First-principles data

monoclinic C4H4P8 in P2_1/c, #14 / PBEsol+D3(BJ) / DOS within ~0.4 eV of E_F 0.183 states/eV per atom
Co6PtGe4 in P3m1, +3% biaxial strain in the (0001) plane, other dimensions held / HSE06 (remark: doubtful: this method may have relaxed the cell to another structure than the given one) / DOS within ~0.4 eV of E_F 0.308 states/eV per atom / spin polarization near the Fermi level -15.15 % / maximum local spin moment 2.048 μB / total energy per atom referenced to zero strain 21.31 meV per atom / average in-plane normal stress (+ tensile, − compressive) 6.868 GPa
FeTi2S4 in Fd-3m, at 6 GPa / PBEsol / DOS within ~0.4 eV of E_F 0.803 states/eV per atom / maximum local spin moment 2.185 μB
trigonal Al3SbAs2 in P-3m1, #164, P3m1 configuration, 17% heteroatomic pairs / WC / DOS within ~0.4 eV of E_F 0.336 states/eV per atom
L12 Pt3Co, parallel spins / PBEsol / DOS within ~0.4 eV of E_F 1.330 states/eV per atom / spin polarization near the Fermi level -42.10 % / maximum local spin moment 1.903 μB; vs expt.: Pt3Co (L1_2 ordered, Pm-3m): ordered moment = 1.64 μB (for Co, bulk, chemically ordered, polarized neutron scattering)
tetragonal CdNi3 in I4/mmm, #139, spin-unpolarized / r2SCAN / DOS within ~0.4 eV of E_F 1.380 states/eV per atom
orthorhombic RuW4MoTa6 in Imm2, #44 / r2SCAN / DOS within ~0.4 eV of E_F 0.540 states/eV per atom
rhombohedral Sb4S3 in R-3m, #166, (0001) biaxial strain, ε = -1.5% / r2SCAN+D3(BJ) / DOS within ~0.4 eV of E_F 0.098 states/eV per atom / total energy per atom referenced to zero strain 3.358 meV per atom / average in-plane normal stress (+ tensile, − compressive) -1.389 GPa